DFT results

compound, space group, system, theory, remark, result
intermediate 1 for HF-assisted Si-N hydrolysis of Si(NH2)3-N(SiH3)2 (Si3N4 cluster model) in water, -, "3 further explicit waters, etchant at 1 mol/L, associative path; at this point: adduct", B3LYP-D4/C-PCM, -, "interatomic distance r(Si-N) for the bond to the departing group 1.770 angstrom; new Si–O bond length 1.845 angstrom; ∠(new bond, bond to LG) 93 deg"
"O-deficient Al-doped monoclinic HfO2 (P21/c), 6.25% of cations replaced by Al, 1.56% of O sites vacant to balance the dopant and 3.12% more vacant and uncompensated", -, "stress-free, one quasi-random Hf30Al2O61 cell", r2SCAN+rVV10, -, cell angle beta 99.3 deg; volume/cation 33.85 Å3
fourth transition state in the aqueous cleavage of the Ge-Sn bond of GeF3-SnH3 (a cluster model of GeSn) by HF, -, "3 further explicit waters, etchant at 1 mol/L, associative path; at this point: H transfer", B3LYP-D4/C-PCM, -, interatomic distance r(Ge-Sn) for the bond to the departing group 4.339 angstrom; imaginary frequency magnitude 461 cm-1
(101) surface of α-cristobalite SiO2 bearing 2.4 trimethylsiloxy and 2.4 OH groups per square nanometer, -, "C atom (in C3H6O2; bonded to 2 H and 2 C) of reacted EtCOOH (turned into C4H9O2 (with CH3 from the slab, on Si)), coverage 0.61 per nm²", PBEsol ΔSCF on r2SCAN+rVV10 geometries, "its lab check passed, but had no case like this; one of several forms of this termination; other products may be lower", BE(C 1s) relative to E_vac of the surface prior to adsorption (single-line experimental calibration) 289.43 eV
wurtzite GaN, P63mc, "interstitial H, in the lowest form on its migration path", r2SCAN, a rival form or path lies close; not checked against measurements, "P_min (q = +1, EF at VBM), lowest principal value of the elastic dipole tensor Pij (P > 0 for expansion) 8.3 eV; intermediate principal value of the elastic dipole tensor (positive = expansive) for charge state +1, Fermi level at the VBM 8.3 eV; P1 in the +1 charge state for EF = Ev (elastic dipole principal values ordered P1 ≥ P2 ≥ P3, positive for dilatation of the crystal) 9.6 eV"
gas-phase reaction TiCl4(PH3) → TiCl4 + PH3, -, -, ωB97M(2)//PBE0-D3(BJ), not checked against measurements, DH_298 (bond dissociation enthalpy) 16.6 kJ/mol
fcc Rh(110) roughened by a half-monolayer strip of its own atoms between two straight steps, -, "steps about 15.2 Å apart, 82 Å² surface cell", PBEsol + Boltzmann transport, the same calculation in r2SCAN missed its lab check, "1 - p (0 for a specular surface) 0.710; direction-averaged (ρ − ρ_bulk)·d per surface of a thick film 4.26 μΩ cm nm; Δρ∥·t per surface in the large-thickness limit (current parallel to the steps, along [1-10]) 2.97 μΩ cm nm; thick-film resistivity increase times thickness per surface for current along [001], perpendicular to the steps 5.54 μΩ cm nm"
Zn(C2H5)(hfac) adsorbed on Ru(0001), -, hfac: hexafluoroacetylacetonate, rev-vdW-DF2, -, ΔE_ZPE upon adsorption -0.08 eV; q_ads (Bader) -0.98 e; work function shift on adsorption at 1 adsorbate per 1.59 nm² -0.08 eV; highest harmonic wavenumber of the adsorbate 3046 cm-1
gaseous SO2F⁺, -, "singlet, cation of: fluorodioxosulfur", ωB97X-D3(BJ), -, ZPE 0.329 eV
"Cd:ZrO2 in the antipolar Pbca phase, 3.12 cation% Cd, with compensating V_O on 1.56% of O sites", -, "stress-free, one quasi-random Zr31CdO63 cell", PBEsol, not checked against measurements, shortest lattice parameter of the pseudocubic cell 5.023 angstrom; bpc (apc ≤ bpc ≤ cpc) 5.091 angstrom; longest edge of the pseudocubic cell 5.251 angstrom
gaseous ZnPh, -, name: phenylzinc, binary-encounter-Bethe (BEB) theory on Hartree-Fock orbitals with an ωB97M-V threshold, not checked against measurements, total electron ionization cross section at 8 eV 0.152 Å²; total electron ionization cross section at 10 eV 0.750 Å²; total electron ionization cross section at 12 eV 1.87 Å²; total electron ionization cross section at 15 eV 3.65 Å²; total electron ionization cross section at 20 eV 6.77 Å²; total electron ionization cross section at 30 eV 11.2 Å²
bare Cu(111) versus amorphous Si3N4 with 4.3 NH2 and 4.3 NH per nm², -, "initial uptake of isopropoxodimethylaluminium with no inhibitor, precursor at 10 Pa", transition-state theory on rev-vdW-DF2//r2SCAN+rVV10 (no better than guessing on published processes), "this method missed its lab check on sticking probabilities; first steps on ideal surfaces, not a film's selectivity; one patch of a glass that a learned potential made; the limits are for a further step that takes 1 s or no time; the slab has a lower form; this approach missed its lab check on selectivity; uptake on Cu(111) may be too high", "lower bound on log10 of the ratio of uptake rates, Cu(111) to Si3N4, at 250 °C -1.3; lower bound on log10 of the ratio of uptake rates, Cu(111) to Si3N4, at 350 °C -1.9; upper limit of the log10 uptake-rate ratio Cu(111)/Si3N4 at 250 °C 0.0; upper limit of the log10 uptake-rate ratio Cu(111)/Si3N4 at 350 °C -0.4"